{"compound": "amorphous InGaZnO4 quenched at 3 K/ps", "system": "O atom (neighbours In at 2.16 Å (which has 6 O), In at 2.18 Å (6 O), In at 2.19 Å (6 O); 3.76 Å from the defect) at an O vacancy (charge 0; the missing O was bonded to 2 Ga and 1 Zn; nearest metals Zn at 1.4 Å, Ga at 1.6 Å, Ga at 2.6 Å, Ga at 3.2 Å and Zn at 3.5 Å)", "method": "LAK with a full core hole on r²SCAN geometries", "remark": "such values missed their lab check; a learned potential made the glass", "shift of the onset of the O K-edge absorption (relative to the same atom without the defect) [eV]": -0.59, "shift of the centroid of the O K-edge absorption (relative to the same atom without the defect) [eV]": -0.22}